Calculated properties

Formula, Functional, Remark, Valence band lineup (PtTeSe measured from PtSTe) [eV]
PtSTe/PtTeSe vdW heterojunction, r²SCAN+rVV10 with HSE06 band edges, this method failed a lab check: barrier for holes, -0.429